DFT results

Compound; Case; Functional; Remark; Thermodynamically stable charge state with E_F at the valence band maximum of amorphous In3GaZn2O8 [e]; q at E_F = E_CBM of amorphous In3GaZn2O8 [e]
O vacancy decorated with 2 F atoms near the amorphous HfO2/amorphous In3GaZn2O8 interface; d_int = 0.0 Å (in a-HfO2, from interface #2); HISS; "one site in one model; shallow levels aren't counted"; 2; 0.00